DFT results

Calculations on GaIn$_{3}$As$_{4}$ deformed to +2% strain with golden rule on k·p from HSE with spin-orbit coupling, exact exchange interpolated by composition yield a bimolecular radiative recombination coefficient B of 0.601 10⁻¹⁰ cm³/s.